| formula | symmetry | system | method | remark | ¹³⁹La isotropic hyperfine coupling constant [MHz] | lanthanum-139 axial hyperfine parameter b (with A∥ = a + 2b) [MHz] |
|---|---|---|---|---|---|---|
| hexagonal lanthanum oxide | P-3m1 | Fe at the La position, charge +3, spin 2, about C1 symmetry, nucleus: La with 7 O at 2.32 to 2.79 Å, 3.44 Å from the atom with the most spin | DD-PBE0 on HSE06 geometries | hardly checked against measurements for such a metal; this charge is never the stable one; a lower, rearranged state exists; the isotropic part lacks core polarization | 11.0 | 1.89 |